Computed values

Q: What does BEEF-vdW give for GaAl4N2P3 (No. 160) (biaxially strained by +1.6% in the (10-10) plane, cell otherwise fixed)?
A: The energy relative to the unstrained structure is 6.192 meV/atom and the average in-plane stress (tensile positive) is 3.621 GPa.

Q: What does LAK give for Sc6AsN5 (P31m)?
A: The computed direct band gap is 2.332 eV.

Task: estimate the PET-OMat-S (machine-learned potential) result for Fe6InSi (No. 187) (remark: without LO-TO splitting).
Answer: maximum zone-center phonon frequency (no LO-TO splitting) 299 cm-1

Task: estimate the DFT (PBEsol) result for AuZrPO5 (No. 15).
Answer: conduction-band effective mass 0.76 m0

Task: estimate the DFT (PBEsol) result for tetragonal rutile VO2 (+2.25% [110]/[001] shear strain).
Answer: density of electronic states g(E) within roughly 0.2 eV on either side of the Fermi level 0.508 states/eV per atom, spin polarization ratio near the Fermi energy 81.70 %, maximum site-projected spin moment 0.862 μB, energy relative to the unstrained structure 2.057 meV/atom and stress in shear 3.035 GPa

Q: What does DFT (PBEsol) give for YbCuIn2 (Cmcm)?
A: The computed band-gap energy is 0.00 eV.

Task: estimate the PET-OMat-S (machine-learned potential) result for Mo2WPt6Cu3 (No. 65) (+1% equibiaxial strain in (001)).
Answer: volume per atom 14.7 Å^3/atom

Task: estimate the DFT (LDA) result for Fe2PdB2 (No. 127).
Answer: B0 273 GPa

Task: estimate the DFT (r2SCAN) result for MnNi5 (No. 44) (at the lattice parameters of MnPd5).
Answer: density of electronic states g(E) within roughly 0.4 eV on either side of the Fermi level 1.153 states/eV per atom, spin polarization ratio near the Fermi energy -68.83 % and maximum site-projected spin moment 4.555 μB

Q: What does MACE-MPA-0 (machine-learned potential) give for V4Pd4AgAu3 (No. 5) (+1% equibiaxial strain in (001))?
A: The energy relative to the unstrained structure is 1.164 meV/atom and the average in-plane stress (tensile positive) is 1.174 GPa.

Q: What does DFT (r2SCAN) give for Mn3Co2PtNi2 (No. 42) (-1.2% equibiaxial strain in (001)) (remark: doubtful: it relaxed to a cell whose proportions differ from the given one's by over 8%)?
A: The volume per atom is 12.4 Å^3/atom.

Task: estimate the hybrid DFT (HSE06) result for AgSbSeS (No. 160).
Answer: computed direct band gap 1.305 eV and direction-averaged hole mass mh (harmonic mean) 0.242 m0

Q: What does DFT (PBEsol) give for MgSc5Ni3Au3 (No. 44) (at the lattice parameters of MgSc5Cu3Ni3)?
A: The computed band-gap energy is 0.00 eV.

Task: estimate the DFT (PBEsol) result for PtCu (No. 5) (-1.2% equibiaxial strain in (100)) (remark: doubtful: the k-mesh, or the interpolation on it, may be too coarse).
Answer: density of electronic states g(E) within roughly 0.2 eV on either side of the Fermi level 0.673 states/eV per atom

Q: What does DFT (LDA) give for W2Pt2S6TeSe (No. 8) (remark: doubtful: it includes the strain energy of another functional's geometry)?
A: The heat of formation is -0.46 eV atom⁻¹.

Task: estimate the MS-B86bl result for HfZrTiO6 (No. 107) (remark: doubtful).
Answer: direction-averaged hole mass mh (harmonic mean) 0.639 m0